DFT results

| Formula | Symmetry | Case | Functional | Calculated band-gap energy [eV] |
|---|---|---|---|---|
| Mg2Pd3Sn | P-3m1 | (10-10) surface, 3.9 Å film | HSE06 | 0.00 |
| Ca2CuMg2 | - | (11-20)-oriented film, about 8 Å thick (on the ordered crystal's own axes), with Ba for the outermost Ca | HSE06 | 0.00 |